Calculated properties

compound & space group & case & functional & remark & result & lab value \\
\hline
ZrSiTe & P4/nmm & - & r²SCAN+rVV10 & - & density 6.12 g/cm³; energy above competing phases -46 meV/atom; cohesive energy 5.35 eV/atom; states at Fermi level 0.21 per eV per atom & density = 6.309 g/cm³ (tetragonal, X-ray density from lattice parameters) \\
SbAsO4 & P21/m & - & hybrid DFT (HSE06) & - & calculated least direct gap 4.93 eV & - \\
AsSI & C2/m & - & r²SCAN+rVV10 & - & volume 28 Å³/atom & - \\
Na3Al2F9 & R-3m & - & DFT (r2SCAN) & - & net moment 0.0 μB/atom & - \\
Cu2Fe2TeS3 & C2 & - & DFT (PBEsol) & - & net moment 0.0 μB/atom & - \\
TlRu(PO4)2 & R-3 & - & DFT (r2SCAN) & - & energy of formation -1.8 eV/atom & - \\
VRu3C & Pm-3m & - & DFT (r2SCAN) & - & volume 13 Å³/atom & - \\
MoO3 & Pm & - & r²SCAN+rVV10 & - & energy of formation -2.0 eV/atom & MoO3 (MoO3 type, Pnma): formation enthalpy = -745.6 kJ/mol (298 K) \\
Nb3SbTe3 & P63/m & - & r²SCAN+rVV10 & - & density 7.25 g/cm³; energy above competing phases 8 meV/atom; cohesive energy 4.88 eV/atom; states at Fermi level 0.32 per eV per atom & - \\
TaRe2C2 & Cmcm & - & DFT (r2SCAN) & - & energy of formation 0.1 eV/atom & - \\
Cr2MoO6 & P42/mnm & - & DFT (r2SCAN) & - & net moment 0.0 μB/atom & - \\
K3CaMgSbO6 & C2 & - & DFT (r2SCAN) & - & calculated band gap 3.7 eV & - \\
Cs2ReOF4 & P4/mmm & - & DFT (PBE) & - & energy of formation -2.3 eV/atom & - \\
Na3MnThCl9 & C2/m & - & r²SCAN+U+rVV10 & the magnetic order is undecided & largest atomic moment 4.52 μB; magnetisation 0.16 T; lead of parallel spins over the best other order 0.0 meV per magnetic atom & - \\
LuNi2O4 & I41/a & - & DFT (r2SCAN) & - & largest atomic moment 0.48 μB; magnetisation 0.16 T; size of the spin polarisation at Fermi level 100 %; lead of parallel spins over the best other order 1 meV per magnetic atom & - \\
Cs2Rb5In2Br9 & Amm2 & - & r²SCAN+rVV10 & - & energy of formation -1.6 eV/atom & - \\
Co3CdN & Pm-3m & - & DFT (PBE) & - & largest atomic moment 1.05 μB; magnetisation 0.67 T; size of the spin polarisation at Fermi level 52 %; lead of parallel spins over the best other order 27 meV per magnetic atom & - \\
L12 LaTl3 & Pm-3m & (100) slab & DFT (r2SCAN) & - & surface energy 0.7 J/m2 & - \\
double perovskite Ba2InTaO6 & - & - & hybrid DFT (HSE06) & - & calculated band gap 6.0 eV & - \\
RhIr3B4 & P63/mmc & - & DFT (r2SCAN) & - & net moment 0.0 μB/atom & - \\
Sr3CoPdO5 & C2221 & - & r²SCAN+U & - & calculated band gap 1.3 eV & - \\
Ga2SiSe4 & I222 & - & DFT (r2SCAN) & - & net moment 0.0 μB/atom & - \\
NaFeS2 & I-42d & transition: Néel & r²SCAN fit to orders, Monte Carlo & - & Néel temperature by the fit to orders 1130 K & - \\
Cu2Cd3Se4 & P-4m2 & - & r²SCAN+rVV10 & - & density 5.96 g/cm³; energy above competing phases 87 meV/atom; cohesive energy 3.01 eV/atom & - \\
KBaNbS4 & I-4 & - & r²SCANh & - & energy of formation -1.6 eV/atom & - \\
LuThPt & Cmcm & - & DFT (r2SCAN) & - & volume 25 Å³/atom & - \\
ZrMn6Sn6 & P6/mmm & double counting: fixed, kelvin: 600 & PBEsol+DMFT at 600 K with a fixed double counting, paramagnetic & - & paramagnet's gap by DMFT 0.0 eV; paramagnet's largest lasting local moment along one axis by DMFT 3.0 μB; largest instantaneous local moment along one axis by DMFT 3.31 μB & - \\
Ca2MoO4 & C2/m & element: Li & r²SCAN+U & - & mean binding energy of Li in the voids 1.70 eV per atom; mean voltage on filling with Li 1.70 V; swelling on filling with Li -3.2 %; Li atoms taken up per formula unit 1; energy above rivals once filled with Li 31 meV per atom & - \\
Ti2Ni5Pt & Cmcm & - & DFT (PBE) & - & volume 12 Å³/atom & - \\
Ge3O4F4 & P2/m & - & r²SCAN+rVV10 & - & energy of formation -2.2 eV/atom & - \\
Sr4Cu3MnO9 & Pm-3n & - & DFT (r2SCAN) & - & largest altermagnetic splitting 0.10 eV & - \\
LiScS2 & I41/amd & - & DFT (r2SCAN) & - & net moment 0.0 μB/atom & - \\